DFT results

Crystal  Space group  Case  Method  Remark  Interstitial P–vacancy binding energy without zero-point correction (positive = attractive) [eV]  P–vacancy binding energy (relative to interstitial P, positive for attraction, with r2SCAN ZPE correction) [eV]
cubic CoSi  P2₁3, #198  phosphorus trapped by the silicon vacancy, P with 7 Co and 6 Si neighbors  PBEsol on rescaled r²SCAN geometries  not checked against measurements  8.24  8.25
CoAl  Pm-3m  P trapped at a vacancy of Al, P next to 8 Co and 6 Al  r²SCAN+rVV10 on rescaled r²SCAN geometries  not checked against measurements; run without spin, though r2SCAN would give the crystal moments; the small cell strains the interstitial, raising its energy  8.65  8.69
tetragonal Al₃Ru₂  I4/mmm, #139  phosphorus trapped by the aluminum vacancy, energetically preferred site on the aluminum sublattice, phosphorus adjacent to 5 Ru and 5 Al  PBEsol on rescaled r²SCAN geometries  not checked against measurements  5.89  5.91